DFT results

r2SCAN+rVV10 shifted to the HSE06 gap predicts that monoclinic C<sub>19</sub>H<sub>17</sub>N (P2<sub>1</sub>) has a photon energy at which the direct absorption coefficient reaches 1 μm⁻¹ of 3.78 eV, a computed excess of the optical onset over the energy gap of 0.13 eV, a photon energy at which the direct absorption coefficient reaches 10 μm⁻¹ of 3.91 eV, a direct absorption coefficient at 589 nm of 0.00 per μm and a η<sub>max</sub> of an ideal 0.5 μm thick solar cell (direct transitions only) of 0.4 %.
r²SCAN predicts that trigonal Ti<sub>3</sub>TaIn<sub>2</sub>C<sub>2</sub> (P3m1) has a formation enthalpy of -0.7 eV/atom.
r²SCAN predicts that KLiU2S5 (I4/mcm) has a shortest Li–S bond length of 2.37 Å, a shortest U–S bond length of 2.69 Å and a shortest K–S bond length of 3.44 Å.
HSE06 predicts that monoclinic NaPdF<sub>3</sub> (P2<sub>1</sub>/m) has a computed smallest direct band-gap energy E<sub>g</sub>,dir of 3.16 eV and a bandgap calculated with spin–orbit coupling (SOC) of 2.81 eV.
r2SCAN+rVV10 predicts that monoclinic Rb<sub>2</sub>InNpBr<sub>6</sub> (P2<sub>1</sub>/c) has a computed smallest direct band-gap energy E<sub>g</sub>,dir of 1.82 eV and a bandgap calculated with spin–orbit coupling (SOC) of 1.68 eV.
r2SCAN+rVV10 predicts that monoclinic Zn<sub>3</sub>(PO<sub>4</sub>)<sub>2</sub>·8H<sub>2</sub>O (C2/m) has a computed smallest direct band-gap energy E<sub>g</sub>,dir of 4.97 eV.
r²SCAN gives Sc6PtSb2 (P-62m) a plasma frequency of 2.20 eV, a root mean square (RMS) electron velocity on the Fermi surface of 2.50 ×10⁵ m/s, an electrical resistivity times electron MFP of 26.7 ×10⁻¹⁶ Ω m², a lowest free-carrier plasma energy of 1.51 eV, a maximum Drude plasma frequency of 3.15 eV and a resistivity–mean free path product along the best axis of 13.4 ×10⁻¹⁶ Ω m².
r²SCAN predicts that Hf4AlGe (P4/mcc) has a mean Bader charge on hafnium atoms of 0.73 e, a mean Bader charge on aluminum atoms of -1.30 e and a mean Bader charge on germanium atoms of -1.63 e.
r²SCAN gives Ti6WRu5 (Immm) a number of electrons in occupied 3d states per Ti atom of 2.8, a Ti 3d-band center vs. E<sub>F</sub> (occupied states) of -2.14 eV, a number of electrons in occupied 5d states per W atom of 5.2, a W 5d-band center vs. E<sub>F</sub> (occupied states) of -1.73 eV, a number of electrons in occupied 4d states per Ru atom of 7.4 and a Ru 4d-band center vs. E<sub>F</sub> (occupied states) of -2.60 eV.
r2SCAN+SOC predicts that trigonal BaSrAg<sub>2</sub>Sb<sub>2</sub> (P-3m1) has a spin splitting of the valence band of 0.00 meV, a linear-in-k valence-band spin-splitting parameter of 0.00 eV Å, a conduction-band spin splitting of 0.00 meV and a conduction-band spin-splitting coefficient α of 0.00 eV Å.
r²SCAN predicts that VS (P-6m2) has a maximum integrated spin magnetization within an atomic sphere of 0.61 μ_B.
r²SCAN predicts that monoclinic Sr<sub>3</sub>Ir<sub>2</sub>Sn<sub>4</sub> (C2/m) has a Fermi-level density of states g(E<sub>F</sub>) in the presence of SOC of 0.52 per eV per atom.
r2SCAN+rVV10 gives orthorhombic YTe<sub>2</sub>Se (Cmcm) a mean Bader charge on yttrium atoms of 1.92 e, a mean Bader charge on tellurium atoms of -0.29 e and a mean Bader charge on selenium atoms of -1.34 e.
r²SCAN gives CaVAsO6 (P-31c) an O-site V<sub>zz</sub> of 6.90 ×10²¹ V/m², a η<sub>Q</sub>(O) of 0.45, an O quadrupolar coupling magnitude of 4.27 MHz and a highest-frequency O NQR line of 1.23 MHz.
r²SCAN gives trigonal BaTi(PO<sub>4</sub>)<sub>2</sub> (P-3m1) a pressure coefficient of the band gap dE_g/dP of 13.9 meV/GPa, a computed ∂E<sub>g</sub>/∂(ln V) of -0.97 eV, a computed logarithmic volume derivative of the minimum direct bandgap of -1.46 eV and an incompressibility K of 69.7 GPa.
r²SCAN gives tetragonal Hf<sub>2</sub>FeAg (P4/mmm) a plasma frequency of 4.14 eV, a root mean square (RMS) electron velocity on the Fermi surface of 4.03 ×10⁵ m/s, an electrical resistivity times electron MFP of 12.4 ×10⁻¹⁶ Ω m², a lowest free-carrier plasma energy of 2.93 eV, a maximum Drude plasma frequency of 4.62 eV and a resistivity–mean free path product along the best axis of 10.4 ×10⁻¹⁶ Ω m².